gas-phase dissociative electron attachment e⁻ + ZnMe(OH) → ZnMe⁻ + OH by PBE0-D3(BJ)//ωB97X-D3(BJ) (remark: not checked against measurements) → 0 K thermochemical limit for the reaction 3.46 eV
corundum (Al₂O₃), vacancy–C complex (VAl–CAl), charge -1, spin 1/2, about C1 symmetry, nucleus: O with 4 Al at 1.86 to 2.05 Å, 2.32 Å from the atom with the most spin by HSE06 hybrid DFT → site-projected net spin of p character (PAW sphere) 0.107 electrons
the gas-phase ion-pair formation e⁻ + GaF3(NCMe) → GaF3⁻ + MeCN⁺ + e⁻, NCMe: acetonitrile by B2GP-PLYP-D3(BJ)//ωB97X-D3(BJ) (remark: not checked against measurements) → 0 K thermochemical limit for the reaction 11.46 eV
dissociation of adsorbed SiICH₂CHCH₂ into adsorbed SiCH₂CHCH₂ and an adsorbed I atom on Si-terminated PtSi(011) (axes b < a < c) by optB88-vdW//rev-vdW-DF2 (remark: not checked against measurements) → ΔE_rxn (species adsorbed separately) -0.14 eV
gaseous GeH2I2, name: diiodogermane by CCSD(T)//ωB97X-D3(BJ) → VIE 9.44 eV
an isolated pair of neutral In and Lu atoms, lowest electronic state found, the interaction energy over the bare nuclei's repulsion by scalar-relativistic r2SCAN (remark: not checked against measurements) → interatomic screening function at 0.9 Å separation 0.00734, interatomic screening function at 1 Å separation 0.00511, interatomic screening function at 1.1 Å separation 0.00363, interatomic screening function at 1.2 Å separation 0.00261, interatomic screening function at 1.3 Å separation 0.00189, interatomic screening function at 1.4 Å separation 0.00137
HCl-mediated Ge–O bond cleavage of GeH₃-OH in water, 3 extra explicit H2O, preassociated etchant at 1 mol/L, alternative to the lowest path found, direct route, no adduct by ωB97M-V/SMD//B3LYP-D4 (remark: this method missed its lab check) → Δ‡G at 25 °C (greatest increase from the reactants or any preceding local minimum) 42.2 kJ mol⁻¹
ordered Hf₀.₅Zr₀.₅O₂ (Pc, #7), Mn interstitial migration, an ordered alloy, path: the lowest for long-range travel along one line, charge 0 by r2SCAN meta-GGA (remark: a change of spin could lower the barrier; a rival form or path lies close; the supercell may bias an open shell's anisotropy; not checked against measurements) → biaxial strain sensitivity of the activation energy for migration, (001) plane, tension positive -150 meV/%, dE_m/dε (uniaxial stress ∥ [100], tensile ε > 0) -49 meV/%
3C-SiC (F-43m), Ni on C's site, neutral by DFT (PBEsol) (remark: from a small supercell, whose images affect the defect strongly) → Ni-Si bond length (2 nearest Si atoms) 2.08 angstrom, 3rd to 4th shortest Ni–Si interatomic distance 2.13 angstrom
hydroxylated (0001) slab of wurtzite ZnO (bridging OH: 5.6 nm⁻²), N atom (in C6H18N3Zr; bonded to 2 C and Zr, and to Zn of the surface; one of 2 alike) of the adsorbed product of the step O-H* + Zr(NMe2)4 → O-Zr(NMe2)3* + HNMe2, areal coverage of 0.92 per square nanometer by HSE06 ΔSCF on r2SCAN+rVV10 geometries (remark: not checked against measurements; the slab has an unscreened polarization field; the product may have lower forms) → ΔBE(N 1s) relative to N bound to 2 C and Zr in Zr(NMe2)4(g) -1.98 eV
TiO₂ (rutile), (110) film strained 50% of the way to the lattice of RuO2, space group Cmm2, the ideal rutile cell's axes a ≤ b, single domain at 0 K and fixed strain by r2SCAN+rVV10 with PBEsol's Born charges and ε∞ (remark: this method missed its lab check; functionals disagree on how polar it is; the cell is polar, so this may be a frozen ferroelectric's response; undoped rutile TiO2 comes out much too soft) → smallest principal static dielectric constant ε_s,min 212, intermediate principal static dielectric constant 411, static dielectric constant κ along the highest-permittivity principal axis 500
tetragonal O₃SrTi, Ti-site vacancy (VTi), charge -3, spin 1/2, about C1 symmetry, nucleus: Ti with 6 O at 1.86 to 2.06 Å, 1.94 Å from the atom with the most spin by r2SCAN on HSE06 geometries (remark: this charge is never the stable one; some of the distortion may be the host's own; in a test radical the isotropic part was over 25% off the all-electron value) → ⁴⁷Ti isotropic hyperfine coupling constant 5.73 MHz, A_dip(⁴⁷Ti) (A∥ = A_iso + 2A_dip) -0.54 MHz
IrSi (Pnma, #62), free-standing [010] nanowire (d = 0.47 nm), 4 atoms per unit cell, composition Ir₂Si₂ by RPBE on rescaled r2SCAN geometries (remark: this method missed its lab check on elements' work functions) → workfunction ϕ 4.05 eV
dissociation of adsorbed SiHOC(CH₃)(CHC(CH₃)(O)) into acac* and SiH* on Cu(111), acac: acetylacetonate by RPBE//rev-vdW-DF2 (remark: not checked against measurements) → ΔE_rxn (species adsorbed separately) 0.62 eV
interstitial H near the interface of amorphous Al2O3 on β-Ga2O3(-201), 5.3 Å into the amorphous Al2O3 from interface 1, bonded to 1 O at charge +1, bonded to 2 Al at charge -1 by HSE06 hybrid DFT (remark: one site in one model; this method missed its lab check) → effective correlation energy U for defect charge q = 0 -4.17 eV
dissociative ionization of gaseous TeOF₂ into TeOF + F⁺ + 2 e⁻ by electron impact by r2SCAN-D4//ωB97X-D3(BJ) (remark: not checked against measurements) → 0 K thermochemical limit for the reaction 21.62 eV
the gas-phase dissociative ionization e⁻ + IrCp(CO)(CNMe) → IrCp(CO) + CNMe⁺ + 2 e⁻, CNMe: methyl isocyanide by r2SCAN-D4//ωB97X-D3(BJ) (remark: not checked against measurements; a ground state's spin is unsure) → 0 K thermochemical limit for the reaction 14.15 eV
Re2Al (I4/mmm), antisite disorder, long-range order parameter -0.01, where 1 is ordered and 0 random by r2SCAN on PBEsol geometries (remark: a cell changed shape, which a film might not allow) → approx. Al share of PDOS(E_F) 1 %, approx. Re share of PDOS(E_F) 99 %
glassy SiO₂, reaction Si-O + H2 → Si-H + H-O of one molecule with one Si-O bond, one bond chosen for product stability, 1.64 Å long, coordination 4 O at the attacked Si and 2 Si at the leaving O, angle at that O 157° by rev-vdW-DF2 on r2SCAN+rVV10 geometries (remark: the same calculation in r2SCAN+rVV10 missed its lab check on reaction energies; a learned potential made the glass) → reaction energy relative to the gas-phase molecule and the pristine glass (negative = exothermic) 0.29 eV
clean C54-TiSi₂(001) slab, intact adsorbed NF3, areal coverage of 0.64 per square nanometer by r2SCAN on r2SCAN+rVV10 geometries (remark: the thin slab distorts; the surface is metastable, as it has a lower form; at best metastable, as a reacted form is lower) → work function with the adsorbate present 3.71 eV
monoclinic HfO₂ (P2₁/c, #14), O–Si complex (Oᵢ–Si_Hf), charge +1, spin 1/2, about C1 symmetry, nucleus: Hf with 8 O at 2.03 to 2.68 Å, 2.68 Å from the atom with the most spin by HSE06 hybrid DFT (remark: the isotropic part lacks core polarization) → isotropic component of the ¹⁷⁷Hf hyperfine tensor -4.91 MHz, axial hyperfine constant b of hafnium-177 with A∥ = a + 2b -0.25 MHz
wurtzite AlN with Be on 18.8% of the cation sites and compensating vacancies on 6.25% of the N sites, no applied stress, one SQS realization with cell contents Al₃₉Be₉N₄₅ by r2SCAN+rVV10 → mean q_B(Al) 2.49 e, mean q_B(Be) 1.72 e, mean q_B(N) -2.51 e
H₂ on Al/Sc-terminated Al₃Sc(111) with 13.8 preadsorbed N atoms/nm², simulation cell of 1.16 nm² in the surface plane by r2SCAN+rVV10//rev-vdW-DF2 (remark: the same calculation in rev-vdW-DF2 missed its lab check on clean surfaces; the surface itself rearranges; the layer rearranges into a lower form than its reference; the layer is metastable; it binds differently on the clean surface) → shift in adsorption energy vs. the clean surface (positive if weaker) 0.22 eV
Si (P6₃/mmc, #194), Si-site B substitution at the I3 (T2) fault lying in the (0001) plane, net charge -1, measured from its energy on the bulk site by HSE06 on r2SCAN geometries (VASP) (remark: not checked against measurements) → site energy ΔE in a hexagonal (ABA) stacking environment, 1.2 Å from the central plane of the planar defect -0.012 eV, E_site at d = 2.0 Å from the fault center (cubic layer) -0.041 eV, E_site at d = 4.3 Å from the fault center (cubic layer) -0.041 eV